First-principles data

MnAlSi$_{62}$ [R3m, #160]; r2SCAN; ρ 2.33 g/cm3; ΔE vs. competing phases 59 meV atom⁻¹; atomization energy per atom 4.58 eV/atom
CaMn(BO3)2 [R-3]; r2SCAN+rVV10; heat of formation -2.69 eV/atom
InGaSb$_2$ [Pna2$_1$, #33]; r2SCAN+rVV10; G 28 GPa; Young's modulus E 70 GPa
LaHfNbO$_6$ [Pna2$_1$, #33], neutral v$_{\mathrm{O}}$ defect; HSE06; change in total supercell magnetisation on introducing a vacancy 0.00 μ_B
Rb2ZnSnO4 [Pca21], (201) surface; r2SCAN; surface energy 0.60 J/m²
Th$_2$C [P$\bar{3}$m1, #164]; r2SCAN; magnetization M 0.00 μB per atom
Ni$_3$Al$_4$O$_9$ [C2/m, #12]; r2SCAN; volume per atom 9.4 A^3/atom
La$_4$Mg$_7$Ge$_6$(100) slab [C2/m, #12], another termination; r2SCAN; E$_{vac}$ − E$_F$ 2.31 eV
NdThGeTaO$_8$ [I$\bar{4}$, #82]; r2SCAN; static dielectric constant ε$_0$ 17.3
Ba$_5$Ga$_2$(211) slab [Ibam, #72]; PBEsol; surface energy 0.36 J/m²
Ac3Cu3P4 [R-3m]; r2SCAN; ρ 7.34 g/cm3; ΔE vs. competing phases 79 meV atom⁻¹; atomization energy per atom 4.61 eV/atom
Zn$_{24}$S$_{23}$(010) slab [Pm, #6]; LDA; surface energy 0.61 J/m²
Sr$_{14}$Ni$_7$O$_{27}$ [Immm, #71]; r2SCAN; computed electronic band gap 0.00 eV
Zr$_2$Si$_2$SbSe [P4/nmm, #129]; r2SCAN; magnetization M 0.00 μB per atom
NaSiTe$_2$ [P$\bar{4}$2$_1$c, #114]; PBEsol; magnetization M 0.00 μB per atom
Ni2Sb [R-3m]; r2SCAN; heat of formation -0.05 eV/atom
MnTi$_7$O$_{16}$ [P2$_1$/m, #11]; r2SCAN; G 67 GPa; Young's modulus E 179 GPa
NaIn$_3$Se$_3$ [Pnnm, #58]; r2SCAN+rVV10; volume per atom 26.7 A^3/atom
PtGe$_3$O$_8$ [P$\bar{4}$2$_1$m, #113]; PBEsol; ρ 7.65 g/cm3; ΔE vs. competing phases 4 meV atom⁻¹
Bi$_2$Hf$_{24}$Zr$_{11}$Ge$_{11}$O$_{96}$ [P1, #1]; r2SCAN; heat of formation -3.21 eV/atom
LaSCl [P4/nmm, #129]; r2SCAN; magnetization M 0.00 μB per atom
Ga16BiAs15 [P-4m2]; r2SCANh; ρ 5.50 g/cm3; ΔE vs. competing phases 17 meV atom⁻¹
Cr$_2$Zr$_2$TiO$_{12}$ [Pbcn, #60]; r2SCAN; magnetization M 0.00 μB per atom
FeCr(PO$_4$)$_2$ [C2/m, #12]; r2SCAN+U; computed electronic band gap 1.74 eV
Ti$_2$Ru$_4$AlSi(100) slab [P4/mmm, #123]; r2SCAN; surface energy 2.58 J/m²
MgMn$_2$Rh$_4$Hg$_2$H [I4/mmm, #139]; r2SCAN; volume per atom 14.5 A^3/atom
Al4SiC4 [P63mc]; r2SCAN; heat of formation -0.19 eV/atom
TlMg3Zn8Te12 [P1]; HSEsol; volume per atom 29.9 A^3/atom
Ta$_{28}$HgTe$_4$Se$_4$ [P4mm, #99]; r2SCAN+rVV10; ρ 13.15 g/cm3; ΔE vs. competing phases 33 meV atom⁻¹; atomization energy per atom 7.12 eV/atom; DOS(E$_F$) 0.63 per eV per atom
La3Ni2Cu9 [Immm], (012) surface, no spin; r2SCAN; surface energy 1.20 J/m²
Hf$_2$ON$_2$(111) slab [Ibca, #73]; r2SCAN; surface energy 1.44 J/m²
Sr$_2$MgP$_2$ [Cmc2$_1$, #36]; LAK; magnetization M 0.00 μB per atom